Simulation summary

Within HSE06, GaF3 [R-3c] (on the lattice of AlF3) is found to have a calculated smallest valence-to-conduction band gap at the same k-point of 7.815 eV. Experiment gives unstrained GaF3 (R-3c) a band gap of 9.8 eV.